Computed values

a-Al2O3 with an OH site density of 7.2 sites/nm², MoCl5 adsorbed on a full inhibitor layer of ethanol (bound by EtOH + OH* → C2H5O* + H2O; 5.4 per nm²), less one molecule per cell,, 1.11 nm² supercell by r2SCAN+rVV10 (remark: one patch of a glass that a learned potential made; the slab has a lower form) => shortest distance from the molecule's Cl to the surface's Al 2.67 Å, height of the precursor's Mo above the undisturbed layer's top heavy atom 0.2 Å, net Bader charge of the adsorbed molecule -0.22 e